Calculated properties

Sn₃Mg₂Se₂Te₃ [Immm], biaxial ε_∥ = +1.5%, (001) plane by GGA-PBEsol => strain energy E_s 3.696 meV per atom, mean in-plane stress σ_∥ (positive = tensile) 1.427 GPa
nickel orthosilicate spinel, biaxial ε_∥ = +1%, (001) plane by MACE-MPA-0 (machine-learned potential) => strain energy E_s 2.388 meV per atom, mean in-plane stress σ_∥ (positive = tensile) 3.886 GPa
Zr2CrAg [P4/mmm], -2% biaxial strain in the (001) plane by SevenNet-l3i5 (machine-learned potential) => strain energy E_s 4.402 meV per atom, mean in-plane stress σ_∥ (positive = tensile) -1.850 GPa
ordered Sn₀.₅Ge₀.₅O₂ [Cmmm], biaxial ε_∥ = +1.2%, (100) plane by rigid-ion Morse (force field) => strain energy E_s 4.393 meV per atom, mean in-plane stress σ_∥ (positive = tensile) 5.396 GPa
VAu₄ [C2/m], biaxial ε_∥ = +3%, (100) plane by MACE-MPA-0 (machine-learned potential) => strain energy E_s 11.85 meV per atom, mean in-plane stress σ_∥ (positive = tensile) 3.376 GPa
Au₈Ag [I4/mmm], [110] axis strained uniaxially by -1% by r2SCAN meta-GGA (remark: doubtful: the k-mesh, or the interpolation on it, may be too coarse) => strain energy E_s 0.764 meV per atom, uniaxial normal stress (compression negative) -1.431 GPa
MgZn₅Se₂Te₄ [P3m1], [11̄00] axis strained uniaxially by +2.25% by GGA-PBEsol => strain energy E_s 2.396 meV per atom, uniaxial normal stress (compression negative) 1.340 GPa
CdHg₄SeTe₄ [Imm2], (001) plane strained biaxially by -3%, remaining dimensions unchanged by r2SCAN meta-GGA => strain energy E_s 18.45 meV per atom, mean in-plane stress σ_∥ (positive = tensile) -3.090 GPa
Cu2CdGeSe2Te2 [C2], -1.6% biaxial strain in the (010) plane by GGA-PBEsol => strain energy E_s 2.637 meV per atom, mean in-plane stress σ_∥ (positive = tensile) -1.029 GPa
Mn2SnGe [I4mm], +3% biaxial strain in the (001) plane, other dimensions held by MACE-MPA-0 (machine-learned potential) => strain energy E_s 7.768 meV per atom, mean in-plane stress σ_∥ (positive = tensile) 2.304 GPa
CrB-type YSi [Cmcm], +0.75% shear strain between [001] and [010] by PET-MAD-S 1.6 (machine-learned potential) => strain energy E_s 0.174 meV per atom, shearing stress (τ) 0.357 GPa
CsRb2Ag3As2 [R-3m], -3% biaxial strain in the (0001) plane by PET-MAD-S 1.6 (machine-learned potential) => strain energy E_s 6.645 meV per atom, mean in-plane stress σ_∥ (positive = tensile) -1.213 GPa
magnesium orthosilicate [P3̄m1], [11̄00] axis strained uniaxially by -2.25% by PET-OMAD-S (machine-learned potential) => strain energy E_s 2.388 meV per atom, uniaxial normal stress (compression negative) -3.380 GPa
MgMnRu₂ [R3̄m], (0001) plane strained biaxially by +3%, remaining dimensions unchanged by SevenNet-0 (machine-learned potential) => strain energy E_s 21.12 meV per atom, mean in-plane stress σ_∥ (positive = tensile) 7.684 GPa
Fe2Pt5Ni3 [C2/m], -1% uniaxial strain along [010] by EAM (force field) => strain energy E_s 0.287 meV per atom, uniaxial normal stress (compression negative) -0.716 GPa
Sc₃Pt₂Ga [Immm], biaxial ε_∥ = -0.5%, (010) plane by SevenNet-0 (machine-learned potential) => strain energy E_s 0.292 meV per atom, mean in-plane stress σ_∥ (positive = tensile) -0.488 GPa
ε-dititanium nitride [P4₂/mnm], (110) plane strained biaxially by +2.4%, remaining dimensions unchanged by SevenNet-l3i5 (machine-learned potential) => strain energy E_s 20.61 meV per atom, mean in-plane stress σ_∥ (positive = tensile) 10.37 GPa
Ta₇Co [Pm3̄], (001) plane strained biaxially by +1.5%, remaining dimensions unchanged by PET-OMAD-S (machine-learned potential) => strain energy E_s 10.63 meV per atom, mean in-plane stress σ_∥ (positive = tensile) 6.486 GPa
Cr2Hf2C3 [R3m], +1% biaxial strain in the (10-10) plane by GGA-PBEsol => strain energy E_s 2.631 meV per atom, mean in-plane stress σ_∥ (positive = tensile) 3.825 GPa
Sc5Ag4Zn [P4/mmm], -3% uniaxial strain along [110] by GGA-PBEsol (remark: doubtful) => strain energy E_s 4.802 meV per atom
In5GaP3Sb3 [P3m1], -1.2% uniaxial strain along [0001] by SG4 => strain energy E_s 1.112 meV per atom, uniaxial normal stress (compression negative) -1.040 GPa
L12 PdCu₃, uniaxial ε_[001] = +2%, ε_⊥ = 0 by EAM (force field) => strain energy E_s 2.115 meV per atom, uniaxial normal stress (compression negative) 2.638 GPa
Ta₅VCo₁₀ [Immm], biaxial ε_∥ = -1.5%, (001) plane by GGA-PBEsol (remark: doubtful) => strain energy E_s 6.743 meV per atom
NbVN₂ [Pmm2], [010] axis strained uniaxially by +1% by SevenNet-0 (machine-learned potential) => strain energy E_s 1.068 meV per atom, uniaxial normal stress (compression negative) 3.428 GPa